Simulation summary

gas-phase reaction Hf(CH3O)(MeCp)2(CH3) + cyclo[NHSiH2NHSiH2] → Hf(cyclo[NSiH2NHSiH2])(CH3O)(MeCp)(CH3) + MeCpH, second reactant: a molecular model of a silazane ring of two Si; surface modeled: silicon nitride; MeCpH: 1-methylcyclopentadiene | ωB97X-D3(BJ) | Hf-N bond length in the first product (bond formed by the reaction): 2.04 angstrom | Mayer's bond order for the new hafnium-nitrogen bond in the first-listed product: 0.96 | Hf Hirshfeld charge (first product): 0.68 e | length of the newly formed H–C bond in the second product: 1.11 angstrom | MBO of the newly formed H–C bond in product 2: 0.92
intermediate in the aqueous cleavage of the Hf-N bond of Hf(OH)3-NHHf(OH)3 (a cluster model of the oxidised surface of a nitride of Hf) by HF2⁻, 3 further explicit waters, etchant at 1 mol/L, a path on which the metal first binds the new group; at this point: with the bond whole and a new group other than water on the metal | B3LYP-D4/C-PCM | distance between the central Hf and the leaving N: 2.268 angstrom | d(Hf–F) of the new bond: 2.031 angstrom | ∠(new ligand–central atom–leaving group): 168 degrees
the reactant complex of the gas-phase reaction Hf(N(CH3)2)4 + cyclo[NHSiH2NHSiH2] → Hf(cyclo[NSiH2NHSiH2])(N(CH3)2)3 + HN(CH3)2, singlet; second reactant: a molecular model of a silazane ring of two Si; surface modeled: silicon nitride | ωB97X-D3(BJ) | r_Hf–N (bond cleaved in the reaction): 2.30 angstrom | MBO(Hf–N) for the bond broken during the reaction: 0.45 | r_H–N (bond cleaved in the reaction): 1.01 angstrom | MBO(H–N) for the bond broken during the reaction: 0.90 | r_Hf–N (bond formed during the reaction): 2.42 angstrom | Mayer bond order of the Hf–N bond formed in the reaction: 0.35
intermediate in the aqueous cleavage of the Hf-N bond of Hf(OH)3-NHHf(OH)3 (a cluster model of the oxidised surface of a nitride of Hf) by H3PO4, 3 further explicit waters, etchant at 1 mol/L, a path on which the metal first binds the new group; at this point: with the bond whole and a new group other than water on the metal | B3LYP-D4/C-PCM | distance between the central Hf and the leaving N: 2.269 angstrom
transition state of the gas-phase reaction Hf(N(CH3)2)3Cp + SiH3NHSiH3 → Hf(N(SiH3)2)(N(CH3)2)2Cp + HN(CH3)2, singlet path; second reactant: a molecular model of an imide bridge; surface modeled: silicon nitride | ωB97X-D3(BJ) | length of the Hf-N bond being cleaved: 2.23 angstrom | Mayer bond order of the breaking Hf–N bond: 0.64 | length of the H-N bond being cleaved: 1.20 angstrom | Mayer bond order of the breaking H–N bond: 0.51 | bond-forming Hf···N distance: 2.51 angstrom | Mayer's bond order for the nascent hafnium-nitrogen bond: 0.36
product complex of the gas-phase reaction Hf(N(CH3)2)3Cp + C6H5OH → Hf(OC6H5)(N(CH3)2)2Cp + HN(CH3)2, singlet; second reactant: a molecular model of a phenolic hydroxyl; surface modeled: an oxidised carbon mask, or a resist | ωB97X-D3(BJ) | r_Hf–N (bond cleaved in the reaction): 2.51 angstrom | MBO(Hf–N) for the bond broken during the reaction: 0.29 | r_H–O (bond cleaved in the reaction): 2.56 angstrom | MBO(H–O) for the bond broken during the reaction: 0.00 | r_Hf–O (bond formed during the reaction): 2.04 angstrom | Mayer bond order of the Hf–O bond formed in the reaction: 0.78
gaseous Hf(NMe2)(OH)3⁺, doublet, cation of: (dimethylamido)trihydroxohafnium | ωB97X-D3(BJ) | distance between the hafnium and nitrogen atoms: 2.237 angstrom | distance from the hafnium centre to a ligand oxygen atom: 1.903 angstrom | N-Hf-O bond angle (min.): 102 degrees | ∠(N–Hf–O)_max: 103 degrees | min ∠O-Hf-O: 115 degrees | largest O–Hf–O bond angle: 116 degrees
transition state of the gas-phase reaction Hf(N(CH3)2)3Cp + cyclo[NHSiH2NHSiH2] → Hf(cyclo[NSiH2NHSiH2])(N(CH3)2)2Cp + HN(CH3)2, singlet path; second reactant: a molecular model of a silazane ring of two Si; surface modeled: silicon nitride | ωB97X-D3(BJ) | length of the Hf-N bond being cleaved: 2.26 angstrom | Mayer bond order of the breaking Hf–N bond: 0.61 | length of the H-N bond being cleaved: 1.19 angstrom | Mayer bond order of the breaking H–N bond: 0.51 | bond-forming Hf···N distance: 2.42 angstrom | Mayer's bond order for the nascent hafnium-nitrogen bond: 0.47
gas-phase reaction Hf(N(CH3)2)4 + Si(NH2)4 → Hf(NHSi(NH2)3)(N(CH3)2)3 + HN(CH3)2, second reactant: a molecular model of an amino group; surface modeled: silicon nitride | ωB97X-D3(BJ) (remark: the new group bends back onto the metal, which a surface may not allow) | Hf-N bond length in the first product (bond formed by the reaction): 2.11 angstrom | Mayer's bond order for the new hafnium-nitrogen bond in the first-listed product: 0.91 | Hf Hirshfeld charge (first product): 0.68 e
product complex of the gas-phase reaction Hf(N(CH3)2)3Cp + cyclo[NHSiH2NHSiH2] → Hf(cyclo[NSiH2NHSiH2])(N(CH3)2)2Cp + HN(CH3)2, singlet; second reactant: a molecular model of a silazane ring of two Si; surface modeled: silicon nitride | ωB97X-D3(BJ) | r_Hf–N (bond cleaved in the reaction): 2.45 angstrom | MBO(Hf–N) for the bond broken during the reaction: 0.35 | r_H–N (bond cleaved in the reaction): 2.52 angstrom | MBO(H–N) for the bond broken during the reaction: 0.00 | r_Hf–N (bond formed during the reaction): 2.03 angstrom | Mayer bond order of the Hf–N bond formed in the reaction: 1.17
third transition state in the aqueous cleavage of the Hf-N bond of Hf(NH2)3-NHHf(NH2)3 (a cluster model of a nitrogen-rich nitride of Hf) by HF2⁻, 3 further explicit waters, etchant at 1 mol/L, a path on which the metal first binds the new group; at this point: H transfer | B3LYP-D4/C-PCM | distance between the central Hf and the leaving N: 2.445 angstrom | magnitude of the imaginary vibrational frequency: 852 cm-1
gaseous Hf(NMe2)2(OH)2, name: bis(dimethylamido)dihydroxohafnium | ωB97X-D3(BJ) | distance from the hafnium centre to a ligand nitrogen atom: 2.044 angstrom | distance from the hafnium centre to a ligand oxygen atom: 1.948 angstrom | angle between two Hf–N bonds: 105 degrees | N-Hf-O bond angle (min.): 105 degrees | ∠(N–Hf–O)_max: 114 degrees | angle between two Hf–O bonds: 113 degrees
first intermediate in the aqueous cleavage of the Hf-N bond of Hf(NH2)3-NHHf(NH2)3 (a cluster model of a nitrogen-rich nitride of Hf) by H2O2 (keeping its O-O bond), 3 further explicit waters, etchant at 1 mol/L, a path on which the metal first binds the new group; at this point: with the bond whole and a new group other than water on the metal | B3LYP-D4/C-PCM | distance between the central Hf and the leaving N: 2.295 angstrom
gaseous Hf(NMe2)3(OEt) | PBE0-D3(BJ) | Hf-N internuclear separation (center-ligand): 2.032 angstrom | Hf-O internuclear separation (center-ligand): 1.931 angstrom | q(Hf) of the central atom, IAO: 1.41 e | central-atom Hf charge from Bader charge analysis: 2.50 e
the intermediate in the aqueous cleavage of the Hf-N bond of Hf(NH2)3-NHHf(NH2)3 (a cluster model of a nitrogen-rich nitride of Hf) by HCl, 3 further explicit waters, etchant at 1 mol/L, its parts already together, a path on which the metal first binds the new group; at this point: with the bond whole and a new group other than water on the metal | B3LYP-D4/C-PCM | distance between the central Hf and the leaving N: 2.280 angstrom
the second transition state in the aqueous cleavage of the Hf-N bond of Hf(NH2)3-NHHf(NH2)3 (a cluster model of a nitrogen-rich nitride of Hf) by H3PO4, 3 further explicit waters, etchant at 1 mol/L, a path on which the metal first binds the new group; at this point: H transfer | B3LYP-D4/C-PCM | distance between the central Hf and the leaving N: 2.114 angstrom | magnitude of the imaginary vibrational frequency: 931 cm-1